Calculated properties

At the HSE06 level, the Mn5Fe2Ni3 (110) surface in Cmmm, orthorhombic (slab thickness = 6.9 Å) shows an electronic DOS in a window of about ±0.2 eV centered on the Fermi energy of 0.229 states/eV per atom, a spin polarization near the Fermi level of 14.02 % and a largest atomic spin magnetic moment of 4.216 Bohr magnetons.